First-principles data

Crystal  Space group  System  Functional  Result
SiI2Br  C2/m  (130) surface  r²SCAN+rVV10  surface energy 0.1 J/m2
Ga$_3$SiCN$_3$  Pm  -  r2SCAN  formation energy -0.6 eV/atom
ordered ZnGe$_{0.5}$Si$_{0.5}$N$_2$  P2$_1$  -  derived from G₀W₀@HSE06  widening of HSE06's gap by G0W0 0.61 eV
Ti$_6$Ga$_2$N  P$\bar{3}$m1  -  r2SCAN  density 5.50 g/cm³; energy above competing phases 27 meV/atom; cohesive energy 5.07 eV/atom; states at Fermi level 0.40 per eV per atom
ZnAl4As4Se  Pmn21  -  r2SCAN  formation energy -0.7 eV/atom
MgMnO$_3$  R$\bar{3}$  -  derived from the RPA on the spins' coupling (on r²SCAN+U's orbitals)  lead of the best antiparallel order over parallel spins by the RPA 5 meV per magnetic atom
Ti$_3$Ir$_3$Al$_2$  R3m  -  PBEsol  largest atomic moment 1.17 μB; magnetisation 0.00 T; size of the spin polarisation at Fermi level 0.00 %; lead of parallel spins over the best other order -26 meV per magnetic atom
Ag2HgSiTe3Se  Cm  (110) surface  r²SCAN+rVV10  surface energy 0.4 J/m2
La$_2$Hf$_2$O$_7$  Ama2  -  r2SCAN  magnetic moment 0.0 μB/atom
Na6Ag7  R-3m  compare: mixture  LDA  volume in LDA 20.13 Å³ per atom; formation energy in LDA -0.044 eV per atom
A15 Mo$_3$Ir  -  -  LDA  bulk modulus 320 GPa
ZnCoFe$_4$O$_8$  F$\bar{4}$3m  -  HSE06  computed least direct gap 2.65 eV; density 5.26 g/cm³; energy above competing phases 0 meV/atom